First-principles data

[HSE06] strontium calcium bismuth sulfide Sr₂Ca₂Bi₂S (I4/mmm), (1 0 0) face, film 5.2 angstroms in thickness: computed band-gap energy = 1.52 eV
[PBEsol] Bi₂AgS₃F (P2₁/m) (remark: doubtful): harmonic average of the effective mass of holes over crystal directions = 0.497 m₀
[r²SCAN+SOC] titanium gallium aluminum germanide Ti₄Ga₂AlGe₅ (C2), hafnium substitutional on titanium (12-fold site), substituted fraction x = 1/16 (remark: doubtful: it includes the strain energy of another functional's geometry): substitution energy E_sub = -0.24 eV
[PBEsol] titanium zinc oxide Ti₃Zn₂O (P4₁32): polycrystalline Poisson's ratio ν (Hill average) = 0.244
[r2SCAN] Cu₃PSSe₃ (Cm), chlorine substitutional on selenium (site 1 of 2), substituted fraction x = 1/12: lattice constant a = 7.778 Å, b-axis length = 7.627 Å, unit cell dimension c = 6.495 Å, average distance from the dopant site to its 4 nearest neighbors = 2.522 Å, relative variation of the volume per atom = 0.854 %
[GAM] barium uranium cobalt oxide Ba₂UCoO₆ (Fm-3m): max. atomic spin moment ms = 2.584 μB
[r2SCAN] rock-salt ZrC (Fm-3m), Sc substituting for Zr, 1 in 16: density of states N(E) averaged over approximately EF ± 0.4 eV = 0.158 states/eV per atom
[HSE06] CsPbTlBr6 (P312), (11-20) surface, 3.8 Å film: γ_surf = 0.07 J/m^2
[r2SCAN] rock-salt GaN, hafnium substitutional on gallium, substituted fraction x = 1/27 (remark: doubtful): substitution energy E_sub = -2.78 eV
[r2SCAN] Ir₃RhCo₂Sr₃Ge₆ (F222): D_calc = 8.906 g/cm^3, average nearest-neighbor distance = 2.566 Å, lattice constant a = 5.850 Å, b-axis length = 10.87 Å, unit cell dimension c = 17.55 Å, mean separation ⟨d⟩ between rhodium and its 4 closest neighbors = 2.478 Å
[r²SCAN+rVV10] Fe2CoNi3 (Cmmm), neutral C interstitial, 36-atom cell: density of states N(E) averaged over approximately EF ± 0.4 eV = 0.562 states/eV per atom, near-EF spin polarization = -51.14 %, total magnetic moment per cell = 56.6 μB, max. atomic spin moment ms = 3.052 μB
[HSE06] cadmium mercury telluride Cd₄Hg₃Te₇ (C2), sulfur substitutional on tellurium (site 5 of 7), substituted fraction x = 1/14: lattice constant a = 6.520 Å, b-axis length = 45.49 Å, unit cell dimension c = 4.611 Å, average distance from the dopant site to its 4 nearest neighbors = 2.601 Å, relative variation of the volume per atom = -2.265 %
[HSE06] Y-Lu-Au compound YLuAu₆ (Pmm2): B0 = 113 GPa
[PBEsol] Nb-Ir-Al compound Nb₂IrAl₃, slab cut parallel to the (10-10) plane, around 9 Å in thickness, indices relative to the ordered structure's axes, outermost Al exchanged for Co: net magnetic moment μ = 0.12 μB per atom
[vdW-DF-cx] AuLaSTe (Pbcm): computed largest spacing between adjacent energy levels near the Fermi level = 0.573 eV, computed gap between the highest occupied and lowest unoccupied levels = 0.573 eV
[r2SCAN] In₅Te₂Se₂S (R3m), (11-20) face, film 6.2 angstroms in thickness: electron work function = 4.71 eV
[PBEsol] Li4ZnN2 (R-3m), (11-20) surface, 7.2 Å film: electron affinity = 2.50 eV
[HSE06] HgCu₂GeSe₃Te (Cm), antimony substitutional on germanium, substituted fraction x = 1/4: density of states N(E) averaged over approximately EF ± 0.4 eV = 0.093 states/eV per atom
[r2SCAN] barium tin oxide Ba₃Sn₂O₇ (P2/m), sodium substitutional on barium (8-fold site), substituted fraction x = 1/6: total magnetic moment per cell = 1 μB, max. atomic spin moment ms = 0.276 μB
[HSE06] Sr-Ir-Ag-Sn compound Sr₂Ir₃AgSn₄ (P-4m2): density of states N(E) averaged over approximately EF ± 0.4 eV = 0.512 states/eV per atom
[HSE06] molybdenum platinum silicide MoPt₂Si₃ (Pmc2₁): density of states N(E) averaged over approximately EF ± 0.4 eV = 0.159 states/eV per atom
[HSEsol] Mo2ZnO4 (P-1), neutral Mo vacancy (site 2 of 2), 42-atom cell: density of states N(E) averaged over approximately EF ± 0.4 eV = 0.126 states/eV per atom
[HSE12s] Sr-Hg-Sn compound Sr₄HgSn₂ (R-3m), bismuth substitutional on tin, substituted fraction x = 1/8 (remark: doubtful): total magnetic moment per cell = 1 μB
[PET-OMAD-S (machine-learned potential)] Y-Pd-Au compound Y₂Pd₂Au (P4/mbm) (remark: without LO-TO splitting): maximum zone-center phonon frequency (no LO-TO splitting) = 198 cm^-1